Relaxed structures from a DFT study of the aqueous cleavage of the Ge-O bond of GeH(SiH3)2-OH (a cluster model of SiGe) by HF with H3O⁺; 3 further explicit waters, its parts already together

They can include metastable forms and fragments. Learned potentials proposed many of the starting structures.

The reactants' complex (1 F, 1 Ge, 18 H, 5 O and 2 Si atoms, charge +1, singlet), relaxed in B3LYP-D4 in a continuum of water:
27
pbc="F F F"
Si -0.332 -0.803 3.295
Ge -0.782 -1.464 1.032
Si -2.683 -2.872 0.63
O -1.097 0.136 0.098
F 2.019 -0.844 -2.159
O 0.544 2.906 -2.18
O -0.121 0.199 -2.459
O 2.777 0.376 0.145
O 0.753 1.909 0.251
H 0.023 -2 4.098
H 0.795 0.163 3.309
H -1.542 -0.161 3.868
H 0.482 -1.954 0.303
H -3.901 -2.221 1.174
H -2.465 -4.172 1.312
H -2.843 -3.089 -0.83
H -0.024 1.238 0.251
H 1.614 1.331 0.232
H -1.979 0.509 0.259
H -0.117 3.605 -2.316
H 1.362 3.239 -2.586
H 0.063 1.163 -2.532
H -0.59 0.111 -1.592
H 2.627 -0.118 -0.694
H 3.625 0.834 0.033
H 1.087 -0.402 -2.3
H 0.703 2.38 -0.64

The products' complex (1 F, 1 Ge, 18 H, 5 O and 2 Si atoms, charge +1, singlet), relaxed in B3LYP-D4 in a continuum of water:
27
pbc="F F F"
Si -2.404 0.739 -1.405
Ge -0.985 2.229 -0.168
Si -1.851 3.345 1.773
O 0.76 -2.95 0.261
F 0.254 1.065 0.59
O 3.138 -2.084 0.693
O 0.849 -1.98 -2.114
O -0.671 -1.325 1.642
O 2.318 0.003 -0.9
H -1.59 -0.003 -2.399
H -3.442 1.545 -2.092
H -3.037 -0.21 -0.457
H -0.059 3.095 -1.044
H -0.729 3.973 2.513
H -2.818 4.38 1.329
H -2.532 2.345 2.63
H 0.142 -2.339 0.809
H 0.691 -2.631 -0.714
H 3.008 -1.25 0.179
H 1.718 -2.687 0.53
H 3.33 -1.805 1.602
H 0.016 -1.638 -2.474
H 1.373 -1.184 -1.854
H -1.62 -1.366 1.443
H -0.383 -0.439 1.339
H 1.646 0.5 -0.39
H 2.88 0.672 -1.323

An intermediate (1 F, 1 Ge, 18 H, 5 O and 2 Si atoms, charge +1, singlet), relaxed in B3LYP-D4 in a continuum of water:
27
pbc="F F F"
Si -2.179 2.126 2.201
Ge -0.88 0.493 1.028
Si -1.515 -0.194 -1.177
O -0.022 2.54 -0.164
F -1.368 -1.076 1.985
O 1.452 -2.745 -0.748
O 2.748 -0.67 -0.24
O 1.984 1.486 -1.742
O -0.162 -3.271 1.104
H -1.29 2.972 3.037
H -2.889 2.983 1.219
H -3.173 1.448 3.071
H 0.613 0.443 1.38
H -2.284 -1.463 -1.103
H -2.364 0.859 -1.788
H -0.312 -0.401 -2.02
H 0.712 2.256 -0.759
H -0.64 -2.477 1.45
H -0.64 3.027 -0.731
H 1.973 -1.845 -0.541
H 0.971 -2.632 -1.586
H 2.475 0.105 -0.795
H 2.561 -0.405 0.675
H 1.606 1.2 -2.59
H 2.724 2.068 -1.98
H 0.749 -2.942 0.011
H -0.852 -3.884 0.805

The reactants' complex (1 F, 1 Ge, 18 H, 5 O and 2 Si atoms, charge +1, singlet), relaxed in B3LYP-D4 in a continuum of water:
27
pbc="F F F"
Si 1.49 -0.785 -0.756
Ge -0.667 0.219 -0.472
Si -1.962 0.822 -2.392
O -0.197 2.013 0.224
F -1.357 -2.099 -1.256
O 1.328 3.288 -1.459
O -0.163 -2.116 2.678
O 0.907 1.725 2.576
O -1.236 -3.522 0.655
H 2.533 0.175 -0.315
H 1.587 -2.029 0.043
H 1.684 -1.097 -2.194
H -1.462 -0.199 0.771
H -1.936 2.296 -2.556
H -1.372 0.175 -3.588
H -3.36 0.362 -2.207
H 0.246 1.95 1.131
H -1.298 -2.739 -0.426
H 2.27 3.098 -1.321
H 0.412 2.543 -0.388
H 1.258 4.255 -1.408
H 0.793 -2.267 2.757
H -0.243 -1.175 2.451
H 1.802 1.358 2.489
H 0.413 1.053 3.074
H -0.811 -3.02 1.408
H -0.658 -4.283 0.481
